First-principles data

AlIrTiZn (F-43m) / r2SCANh / theoretical minimum vertical gap between the valence and conduction bands 1.52 eV / ρ 9.71 g/cm3
KBe2ReN4 (P3) / HSE06 / theoretical minimum vertical gap between the valence and conduction bands 3.53 eV
KAl(CO3)2 (R-3c) / HSE06 / theoretical minimum vertical gap between the valence and conduction bands 7.11 eV
Ba2C2O (C2/m) / r2SCAN / theoretical minimum vertical gap between the valence and conduction bands 2.78 eV
Ag$_{2}$Br$_{4}$Pt (Cmce) / HSE06 / theoretical minimum vertical gap between the valence and conduction bands 2.53 eV
AuCs$_{2}$CuO$_{2}$ (Imm2) / HSE06+D3 / theoretical minimum vertical gap between the valence and conduction bands 2.36 eV / ρ 6.33 g/cm3
CsCu$_{3}$Se$_{2}$ (C2/m) / r2SCAN / theoretical minimum vertical gap between the valence and conduction bands 0.55 eV
CdF$_{4}$Mg (I4$_{1}$/a) / HSE06 / theoretical minimum vertical gap between the valence and conduction bands 6.80 eV
AsNaSr (F-43m) / HSE06 / theoretical minimum vertical gap between the valence and conduction bands 2.13 eV
BBe$_{2}$F$_{2}$NaO$_{3}$ (P321) / HSE06 / theoretical minimum vertical gap between the valence and conduction bands 7.23 eV
Tm2S3 (P-1) / r2SCAN (remark: 4f levels left out) / theoretical minimum vertical gap between the valence and conduction bands 2.71 eV
AlIn$_2$LiCl$_6$ (P$\bar{3}$m1) / HSE06 / theoretical minimum vertical gap between the valence and conduction bands 4.59 eV